DFT results

Q: What does r2SCAN meta-GGA give for NbTaSc$_2$O$_8$ (Immm) (lattice parameters set to Lu$_2$TaNbO$_8$ values)?
A: The computed band gap is 2.5 eV.

Q: What does GW (G0W0 from PBE) give for cubic SrTiO3 (Pm-3m)?
A: The computed band gap is 3.4 eV.
In the lab, it shows a band gap of 3.2 eV (bulk).

Task: estimate the LAK result for Zn$_4$Mg$_3$O$_7$ (Cm) (Cm ordered phase, 52% dissimilar pairs) (remark: doubtful: it includes the strain energy of another functional's geometry).
Answer: energy of formation -2.3 eV per atom

Q: What does PBE+D3 give for SnMgO$_2$ (P4mm) (at 4 GPa)?
A: The volume is 16 Å³ per atom.

Q: What does HSE06@PBE give for 1T-HfS2 (P-3m1) (-1% uniaxial strain along [1-100])?
A: The computed smallest direct gap is 2.785 eV.

Q: What does DFT-LDA give for SnCu (P6/mmm) (+2.4% biaxial strain parallel to (0001), zero out-of-plane strain)?
A: The density of states within about 0.2 eV of the Fermi level is 0.395 states/eV per atom, the energy relative to the unstrained cell is 14.64 meV/atom and the mean in-plane stress, positive in tension is 5.011 GPa.

Task: estimate the r2SCAN+D3(BJ)-ATM result for K$_2$Sb$_2$Al$_2$O$_7$ (P$\bar{3}$m1).
Answer: lowest optical phonon at the zone centre (negative if imaginary) 49.00 cm⁻¹, mean electronic relative permittivity 3.042, long-wavelength refractive index (mean over directions) 1.744 and birefringence (extraordinary less ordinary index) -0.107

Q: What does GLLB-SC give for In$_2$AgRbBr$_8$ (P$\bar{1}$) (at 1 GPa) (remark: doubtful)?
A: The hole mass (harmonic mean over directions) is 1.770 m_e.